First-principles data

HSE03 run on NiMn2SnO6 in R3, No. 146, +3% biaxial strain in the (0001) plane finished: magnetization M = 0.60 μB/atom
DFT (PBE) run on Nb3IrNi2 in Pmma finished: magnetization M = 0.00 μB/atom
LDA (VWN) run on CrOCl, isolated sheet, +2.4% biaxial strain in its plane finished: magnetization M = 1.00 μB/atom
SCAN run on MnPtTe2 in P-3m1 finished: magnetization M = 0.00 μB/atom